Computed values

Compound & Symmetry & Method & Result & lab value \\
\hline
Rb3LiPd2O4 & P2/m & r2SCAN & mass density 4.65 g cm⁻³; E$_{compound}$ − E$_{competing}$ phases 114 meV per atom; E$_{coh}$ 3.45 eV/atom & - \\
KHg2 & I41/amd & r2SCAN & mass density 7.09 g cm⁻³; E$_{compound}$ − E$_{competing}$ phases 46 meV per atom; E$_{coh}$ 0.85 eV/atom; D(E$_F$) 0.42 per eV per atom & KHg2 (α, KHg2 type, orthorhombic, Imma): density = 7.95 g/cm³ \\
CaCN$_2$ & #166 & r2SCAN+rVV10 & mass density 2.32 g cm⁻³; E$_{coh}$ 5.94 eV/atom & density = 2.29 g/cm³ (hexagonal, 298 K) \\
Lu$_3$GaGe & #26 & r2SCAN & mass density 9.75 g cm⁻³; E$_{compound}$ − E$_{competing}$ phases 40 meV per atom; E$_{coh}$ 4.66 eV/atom; D(E$_F$) 0.31 per eV per atom & - \\
CrNiSb$_2$ & #164 & r2SCAN & mass density 7.65 g cm⁻³; E$_{compound}$ − E$_{competing}$ phases 44 meV per atom; E$_{coh}$ 3.46 eV/atom; D(E$_F$) 0.45 per eV per atom & - \\
NaLi$_2$PO$_4$ & #36 & r2SCAN & mass density 2.67 g cm⁻³; E$_{compound}$ − E$_{competing}$ phases 42 meV per atom; E$_{coh}$ 4.86 eV/atom & NaLi2PO4 (nalipoite, Pnma): density = 2.58 g/cm³ (single crystal) \\
LiMo$_2$S$_4$F & #164 & r2SCAN+rVV10 & mass density 4.47 g cm⁻³; E$_{compound}$ − E$_{competing}$ phases 29 meV per atom; E$_{coh}$ 4.87 eV/atom & - \\
Ca$_4$Ga$_3$ & #129 & r2SCAN & mass density 3.15 g cm⁻³; E$_{coh}$ 2.80 eV/atom; D(E$_F$) 0.603 per eV per atom & - \\
Mn5Si3-type Ti$_5$Si$_3$ & - & PBE & mass density 4.34 g cm⁻³; E$_{compound}$ − E$_{competing}$ phases -37 meV per atom; E$_{coh}$ 5.78 eV/atom; D(E$_F$) 0.55 per eV per atom & density = 4.3 g/cm³ \\
spinel CdCr2Se4 & Fd-3m & PBE & mass density 5.52 g cm⁻³; E$_{compound}$ − E$_{competing}$ phases -7 meV per atom; E$_{coh}$ 3.35 eV/atom & density = 5.68 g/cm³ (spinel) \\
ScWO$_3$ & #161 & r2SCAN+U & mass density 7.71 g cm⁻³; E$_{compound}$ − E$_{competing}$ phases 171 meV per atom & - \\
Na$_3$NiFe$_5$F$_{18}$ & #150 & r2SCAN+U & mass density 3.69 g cm⁻³; E$_{compound}$ − E$_{competing}$ phases 9 meV per atom & - \\
NiO(OH) & #36 & r2SCAN & mass density 4.65 g cm⁻³; E$_{coh}$ 4.20 eV/atom & NiO(OH) (β): density = 4.6 g/cm³ \\
Tl$_2$CdSnTe$_4$ & #121 & r2SCAN & mass density 7.02 g cm⁻³; E$_{compound}$ − E$_{competing}$ phases -8 meV per atom; E$_{coh}$ 2.59 eV/atom & - \\
Li$_2$NiAlO$_4$ & #10 & r2SCAN+U & mass density 4.14 g cm⁻³; E$_{compound}$ − E$_{competing}$ phases -2 meV per atom & - \\
GdThO$_2$N & #164 & r2SCAN+rVV10 & mass density 9.57 g cm⁻³; E$_{coh}$ 7.44 eV/atom & - \\
Rb$_2$MnBr$_4$ & #139 & r2SCAN+U+rVV10 & mass density 3.81 g cm⁻³; E$_{compound}$ − E$_{competing}$ phases 10 meV per atom & - \\
LiSbF$_6$ & #84 & PBE & mass density 2.90 g cm⁻³; E$_{compound}$ − E$_{competing}$ phases 19 meV per atom; E$_{coh}$ 3.89 eV/atom & - \\
MnPdPt$_2$ & #123 & r2SCAN+rVV10 & mass density 15.58 g cm⁻³; E$_{compound}$ − E$_{competing}$ phases -1 meV per atom; E$_{coh}$ 5.50 eV/atom; D(E$_F$) 0.79 per eV per atom & - \\
Li$_2$MgTiO$_4$ & #44 & r2SCAN+U & mass density 3.50 g cm⁻³ & - \\
CsHoS$_2$ & #194 & r2SCAN+rVV10 & mass density 5.33 g cm⁻³ & - \\
PbI$_2$ & #14 & r2SCAN+rVV10 & mass density 6.42 g cm⁻³; E$_{compound}$ − E$_{competing}$ phases 25 meV per atom; E$_{coh}$ 2.71 eV/atom & PbI2 (P-3m1): cohesive energy = 1.97 eV per atom; PbI2 (hexagonal, P-3m1): density = 6160 kg/m³ (298 K) \\
CoCr$_2$O$_7$ & #5 & PBE & mass density 3.38 g cm⁻³; E$_{compound}$ − E$_{competing}$ phases -9 meV per atom; E$_{coh}$ 5.06 eV/atom & - \\
DyAl(BO$_3$)$_2$ & #5 & r2SCAN+rVV10 & mass density 4.98 g cm⁻³; E$_{compound}$ − E$_{competing}$ phases 132 meV per atom & - \\